We ran DFT (r2SCAN) on monoclinic AlBe2Gd3O8 (space group P21/c, #14) and found that its bulk modulus is 172 GPa.

When rhombohedral C2O6Pb (space group R-3, #148) is calculated with the study of doping limits (r2SCAN+rVV10, against HSE06's band edges), the p-type doping limit above the valence-band top is 1.18 eV.

When a (10-10)-oriented surface of hexagonal AlO5ScZn2 (space group P63/mmc, #194) is calculated with DFT (r2SCAN), the ionization energy is 6.03 eV.

We ran DFT (r2SCAN) on a (01-12)-oriented surface of trigonal Al2Ge2Sc (space group P-3m1, #164) (slab: large) and found that its adsorption energy of H by r2SCAN is -0.40 eV, its adsorption energy of N by r2SCAN is -0.71 eV and its adsorption energy of H less that of N by r2SCAN is 0.31 eV.

When orthorhombic As3CaKNaNb (space group Pnma, #62) is calculated with DFT (r2SCAN), the formation energy is -0.78 eV per atom.

When Zr5Cd2B8 (space group P-3m1) is calculated with DFT (r2SCAN), the magnetic moment is 0.00 μB per atom.

We ran DFT (r2SCAN) on a (0001)-oriented surface of hexagonal Al2C2Nb3 (space group P-6m2, #187) and found that its surface energy is 1.31 J/m².

When Ni2CuAl (space group P-3m1) is calculated with DFT (r2SCAN) (remark: the magnetic order is undecided), the largest atomic moment is 0.27 μB, the magnetisation is 0.08 T, the size of the spin polarisation at Fermi level is 46 % and the lead of parallel spins over the best other order is 1 meV per magnetic atom.

When the (110) surface of CaNiSi2O6 (space group C2/c) is calculated with DFT (r2SCAN), the adsorption energy of CO by r2SCAN is -0.38 eV, the adsorption energy of H2O by r2SCAN is -1.46 eV and the adsorption energy of CO less that of H2O by r2SCAN is 1.09 eV.

When BaWS4 (space group I41/a) is calculated with DFT (r2SCAN), the formation energy is -1.22 eV per atom.

When tetragonal In3P4S16Tl (space group P-4, #81) is calculated with HSE06+D3, the calculated band gap with spin-orbit coupling is 2.57 eV, the density is 3.53 g/cm³ and the energy above competing phases is 27 meV/atom.

When trigonal KRhSe4Zn2 (space group P-3m1, #164) is calculated with hybrid DFT (HSE06), the calculated band gap is 2.08 eV.